Computed values

hexagonal MnAs (10-11)/SiO2 (001) [P41212]; r²SCAN+rVV10; shortest nearest-neighbor distance across the interface: 1.86 Å; interface dipole: -3.33 eV
crystalline Cr3V/a-ZrO2 interface, interfacial oxygen 7 nm⁻²; r2SCAN (remark: a learned potential made the glass); work function Φ of the detached electrode: 5.537 eV; unrelaxed work of adhesion: 3.457 J m-2
cubic SrO (100) covered by tetragonal XeF2 (101); r²SCAN+rVV10 with HSE06 band edges; valence band discontinuity ΔEv (positive if higher in XeF2): -2.28 eV; conduction band discontinuity ΔEc (positive if higher in XeF2): -3.17 eV
interface of GaP0.0625As0.9375 with Ga0.3125Al0.6875As on a (001) GaAs substrate; HSE06 + spin-orbit coupling; conduction band discontinuity ΔEc (positive if higher in Ga0.3125Al0.6875As): 0.223 eV; valence band discontinuity ΔEv (positive if higher in GaP0.0625As0.9375): 0.377 eV; calculated energy gap of GaP0.0625As0.9375: 1.354 eV; calculated energy gap of Ga0.3125Al0.6875As: 1.954 eV
monoclinic Al2O3 (100)/tetragonal Bi2OS2 (001); r²SCAN+rVV10; work of separation: 0.46 J m-2; shortest nearest-neighbor distance across the interface: 2.84 Å; interface dipole: 0.16 eV
cubic Laves phase NdMg2 (100)/tetragonal CdGeAs2 (101); r²SCAN+rVV10; shortest nearest-neighbor distance across the interface: 2.62 Å; interface dipole: -1.59 eV
cubic CdTe (110)/tetragonal InGaSb2 (100) [zincblende (110)]; r²SCAN+rVV10; work of separation: 0.94 J m-2; distance between the closest film and substrate atoms: 2.77 Å; interface dipole: 0.08 eV
W_Ni substitutional defect at the interface between NiSi(001) and Si(001), 1.12×10¹⁴ per cm²; HSE06 (remark: a lone dopant may differ; an idealized interface; the same calculation in r2SCAN failed its lab check); barrier height for electrons (ΦB,n): 0.81 eV; p-type Schottky barrier height: 0.34 eV
P4/nmm SnO(001) on Pnma CaMnO3(010); r²SCAN+rVV10 with HSE06 band edges; valence band discontinuity ΔEv (positive if higher in SnO): 1.56 eV; conduction band discontinuity ΔEc (positive if higher in SnO): -0.11 eV
monoclinic ZrO2 (110) covered by tetragonal GeO2 (100); r²SCAN+rVV10 with HSE06 band edges; valence band discontinuity ΔEv (positive if higher in GeO2): -0.74 eV; conduction band discontinuity ΔEc (positive if higher in GeO2): -2.19 eV
cubic SrMg (100) on top of NaCl-type LiI (100); r²SCAN+rVV10 with HSE06 band edges (remark: this method failed a lab check: a barrier's change between two metals on one substrate); electron injection barrier: 1.59 eV; hole injection barrier: 3.37 eV
largely disordered Lu3Pd on amorphous ZrO2 with 2 O/nm² between them; r2SCAN (remark: a learned potential made the glass; this method failed its lab check); Φm,eff: 3.342 eV
F-43m AlSb(110) on I-42d AgAlTe2(110), fit 3; HSE06 (remark: this method missed its lab check); valence band discontinuity ΔEv (positive if higher in AlSb): 0.51 eV; conduction band discontinuity ΔEc (positive if higher in AlSb): 0.10 eV
Cr3Ru/a-Al2O3 interface; r²SCAN with HSE06 band edges (remark: a learned potential made the glass; doubtful); hole injection barrier: 4.227 eV
crystalline Os3Cu/a-HfO2 interface, interfacial oxygen 2 nm⁻²; r²SCAN with HSE06 band edges (remark: a learned potential made the glass; doubtful); hole injection barrier: 2.995 eV
interface of Ag0.5K0.5NbO3 with Y0.5La0.5ScO3 on a (001) Ag0.5K0.5NbO3 substrate; a dielectric-dependent hybrid + spin-orbit coupling; valence band discontinuity ΔEv (positive if higher in Ag0.5K0.5NbO3): 0.478 eV; calculated energy gap of Ag0.5K0.5NbO3: 2.731 eV; calculated energy gap of Y0.5La0.5ScO3: 6.344 eV